DFT results

At the r2SCAN+U level, a (101) slab of BCrO₄Pb [Pnma] (top layer O, then B, Pb, 2 O, Pb and O) shows a local magnetic moment of the topmost Cr atoms of 2.37 μB.
According to r2SCAN+U, the (31-2) surface of Mg4MnO5 [C2/m] (ending in Mg4MnO5 over Mg4MnO5) has a local magnetic moment of the topmost Mn atoms of 4.20 μB.
According to r2SCAN+rVV10, the (010) surface of C10H18Cu2N4O10 [P-1] (ending in half a plane of H over half a plane of H and O) has a local magnetic moment of the topmost Cu atoms of 0.66 μB.
At the r2SCAN+U level, the (010) surface of Ca2CoTeO6 [P21/c] (ending in O over O) shows a local magnetic moment of the topmost Co atoms of 2.47 μB.
At the r2SCAN level, the (100) surface of Heusler Co2FeGe [Fm-3m] (ending in half a plane of FeGe over 2 Co) shows a local magnetic moment of the topmost Fe atoms of 3.13 μB and a local magnetic moment of the topmost Co atoms of 1.55 μB.
At the r2SCAN+U level, a (111̄) slab of O₄TiV [P2₁/c] (top layer O, then TiVO₂) shows a local magnetic moment of the topmost V atoms of 0.72 μB.
At the r2SCAN+U level, a (112) slab of β-CrO₄P (top layer O, then O) shows a local magnetic moment of the topmost Cr atoms of 2.39 μB.
At the r2SCAN level, a (101̄4) slab of AgO₃Ru [R3̄] (top layer Ag, then RuO) shows a local magnetic moment of the topmost Ru atoms of 0.29 μB.
According to r2SCAN, the (101) surface of EuAu2Si2 [I4/mmm] (ending in half a plane of Eu over Au) has a local magnetic moment of the topmost Eu atoms of 6.85 μB.
At the r2SCAN level, a (103) slab of BaMn₂P₂ [I4/mmm] (top layer Mn, then P) shows a local magnetic moment of the topmost Mn atoms of 3.92 μB.
At the r2SCAN+U level, the (112) surface of NaCr3O8 [C2/m] (ending in O over O) shows a local magnetic moment of the topmost Cr atoms of 0.03 μB.
According to r2SCAN+U, a (111) slab of Ca₂O₄V [Pbam] (top layer 2 O, then CaO) has a local magnetic moment of the topmost V atoms of 0.72 μB.
At the r2SCAN level, the (001) surface of CaIrO4 [P21] (ending in Ca over 2 O) shows a local magnetic moment of the topmost O atoms of 0.41 μB and a local magnetic moment of the topmost Ir atoms of 0.78 μB.
According to r2SCAN+U, a (001) slab of CaCrO₇P₂ [P1̄] (top layer O, then O) has a local magnetic moment of the topmost Cr atoms of 2.98 μB.
At the r2SCAN level, a (101) slab of AgPd₃Pt₂ [P4/mmm] (top layer PdPt, then PdAg) shows a local magnetic moment of the topmost Pd atoms of 0.06 μB.
According to r2SCAN+U, the (010) surface of BaCrF5 [P212121] (ending in half a plane of F over BaCrF, F, half a plane of F and F) has a local magnetic moment of the topmost Cr atoms of 2.34 μB.
According to r2SCAN+U, a (101̄4) slab of Cr₂O₁₂S₃ [R3̄] (top layer O, then CrO₂) has a local magnetic moment of the topmost Cr atoms of 2.31 μB.
According to r2SCAN, a (101̄1) slab of Chevrel-phase Mo₆S₈Yb (top layer half a plane of Yb, then S) has a local magnetic moment of the topmost Yb atoms of 0.37 μB.
According to r2SCAN+U, the (110) surface of ScZrMoO6 [P42nm] (ending in O over 2 O) has a local magnetic moment of the topmost Mo atoms of 0.43 μB.
According to r2SCAN, a (110) slab of AlCo₂U₂ [P4/mbm] (top layer half a plane of U₂Co₂, then Co) has a local magnetic moment of the topmost Co atoms of 1.15 μB and a local magnetic moment of the topmost U atoms of 1.97 μB.
According to r2SCAN+rVV10, a (112̄0) slab of Mn₃SbTe₃ [P6₃/m] (top layer half a plane of Sb, then Mn) has a local magnetic moment of the topmost Sb atoms of 0.41 μB and a local magnetic moment of the topmost Mn atoms of 4.00 μB.
At the r2SCAN+U level, a (101̄) slab of O₄TaV [P2₁/c] (top layer 2 O, then TaV) shows a local magnetic moment of the topmost V atoms of 1.50 μB.
At the r2SCAN level, the (001) surface of Co4Ga3Al [P4/mmm] (ending in half a plane of Ga over Co, Ga, Co and Al) shows a local magnetic moment of the topmost Co atoms of 0.87 μB.
At the r2SCAN level, a (110) slab of CrMn₄V₃ [P4/mmm] (top layer CrMn4V3, then CrMn4V3) shows a local magnetic moment of the topmost V atoms of 2.34 μB, a local magnetic moment of the topmost Cr atoms of 3.44 μB and a local magnetic moment of the topmost Mn atoms of 3.49 μB.
According to r2SCAN+rVV10, the (110) surface of C8H9CoNO6 [P-1] (ending in H (out of HON) over 2 H (out of 3 H), H (out of 3 H), ON (out of HON) and 2 H) has a local magnetic moment of the topmost Co atoms of 2.55 μB.
At the r2SCAN+U level, a (001) slab of B₂CeClO₄ [P1̄] (top layer Cl, then Ce) shows a local magnetic moment of the topmost Ce atoms of 0.95 μB.
According to r2SCAN, the (10-10) surface of Nb4VS8 [P63/mmc] (ending in half a plane of Nb over 2 S) has a local magnetic moment of the topmost V atoms of 1.70 μB.
At the r2SCAN+rVV10 level, the (130) surface of NiPSe3 [C2/m] (ending in 2 Se over Se) shows a local magnetic moment of the topmost Ni atoms of 0.74 μB.
At the r2SCAN level, a (110) slab of B₆Fe₃Tb₄ [C2/m] (top layer half a plane of B, then Tb, Tb, 2 B and Fe) (remark: 4f moments left out) shows a local magnetic moment of the topmost Fe atoms of 2.12 μB.
According to r2SCAN, a (110) slab of L12 Mn₃Rh [Pm3̄m] (top layer half a plane of MnRh, then 2 Mn) has a local magnetic moment of the topmost Mn atoms of 4.06 μB.
At the r2SCAN+U level, a (110) slab of perovskite F₃KNi [Pm3̄m] (top layer half a plane of F, then KNiF) shows a local magnetic moment of the topmost Ni atoms of 1.68 μB.
At the r2SCAN+rVV10 level, the (100) surface of MnSn4Te5 [I4] (ending in Te over Sn) shows a local magnetic moment of the topmost Mn atoms of 4.41 μB.